Simulation summary

RPBE on rescaled PBEsol geometries predicts that the (221) surface of cubic Pt [#225] (unreconstructed, vicinal to (111)) (remark: not checked against measurements) has a surface energy of 1.38 J/m2. Measurements on Pt (Fm-3m) find a mean surface energy of 2.28 J/m² (at the melting point).
r2SCAN on r2SCAN+rVV10 geometries predicts that a free-standing (101) slab of monoclinic (P21/c) ZrO2 with 8 cation layers (with 3 H2O taken up on each face per 42 Å² cell) (remark: the same calculation in r2SCAN+rVV10 missed its lab check) has a surface energy (mean of both faces, relative to the crystal and free H2O at 0 K) of -0.01 J/m2 and a binding energy per adsorbed H2O relative to the pristine film (negative for favorable binding) of -1.475 eV.
r2SCAN+rVV10 on rescaled PBEsol geometries gives the (221) surface of TiN [Fm-3m] (unreconstructed, vicinal to Ti-ended (111), second lowest-energy edge termination in PBEsol at midway chemical potentials, whose least coordinated atom is Ti with 2 neighbours, with 0.33 fewer N atoms per period than the crystal and its terraces would have) (remark: not checked against measurements; run without spin, though a magnetic state lies lower) a surface energy (chemical potentials midway between the pure elements' limits) of 4.67 J/m2.
one-shot HSE06 on r2SCAN+rVV10 orbitals and geometries predicts that an unsupported (100) nanosheet comprising 6 cationic layers of antipolar Pbca-Hf0.5Zr0.5O2 (indexed on a 10.0 × 5.2 × 5.1 Å cell, Hf and Zr in alternate planes, with 1 NH3 taken up on each face per 27 Å² cell) (remark: not checked against measurements) has a surface energy (mean of both faces, relative to the crystal and free NH3 at 0 K) of 1.03 J/m2, a formation energy relative to monoclinic P21/c bulk and gas-phase NH3 at 0 K of 339.7 meV per cation and an energy of the parent bulk crystal relative to the bulk monoclinic (P21/c) phase of 54.8 meV per cation.
r2SCAN+rVV10 gives a free-standing (100) film of 8 cation layers cut from anatase (I41/amd) TiO2 (2×1 cell, with 2 × (3 O replaced by 2 N) on each face per 72 Å² cell) (remark: not checked against measurements) a surface energy (mean of both faces, relative to the crystal and free NH3 and H2O at 0 K) of 3.17 J/m2, a ΔE_rxn for the bare film reacting with NH3 to release H2O, per 3 O exchanged for 2 N (negative = exothermic) of 4.950 eV, an absolute difference in E_vac between the top and bottom surfaces of 0.00 eV and an IP − IP_bare (each from the bulk valence band edge and averaged over both faces) of -0.65 eV.
LDA on r2SCAN+rVV10 geometries gives a free-standing (001) film of 6 cation layers cut from tetragonal (P42/nmc) HfO2 (indexed on a 3.6 × 3.6 × 5.2 Å cell, with 4 H2O taken up on each face per 25 Å² cell) (remark: the same calculation in r2SCAN+rVV10 missed its lab check; it may have no barrier to the lower form; only metastable) a surface energy (mean of both faces, relative to the crystal and free H2O at 0 K) of -1.78 J/m2.
r2SCAN+rVV10 on rescaled PBEsol geometries predicts that the (30-34) surface of hexagonal Co [#194] (unreconstructed, terrace ending in a close pair of planes, vicinal to (10-11), lowest-energy edge termination in PBEsol, whose least coordinated atom is Co with 7 neighbours) (remark: not checked against measurements; a single point with large forces left, so relaxing it would change the energy) has a surface energy of 2.92 J/m2. Measurements on Co (phase not stated) find a mean surface energy of 2.282 J/m² (high temperature, printed temperature unit doubtful).
r2SCAN+rVV10 on rescaled PBEsol geometries gives the (100) surface of cubic Ni [#225] (unreconstructed) (remark: not checked against measurements) a surface energy of 2.85 J/m2. In experiments on Ni (Fm-3m), the mean surface energy is 1.81 J/m² (at the melting point).
r2SCAN on r2SCAN+rVV10 geometries predicts that a freestanding (110)-oriented cubic fluorite CeO2 (Fm-3m) film 8 cation layers thick (with 2 HCl taken up on each face per 42 Å² cell) (remark: not checked against measurements) has a surface energy (mean of both faces, relative to the crystal and free HCl at 0 K) of -0.03 J/m2, an excess energy over bulk cubic fluorite (Fm-3m) and gas-phase HCl at 0 K of -9.6 meV per cation and a binding energy per adsorbed HCl relative to the pristine film (negative for favorable binding) of -1.620 eV.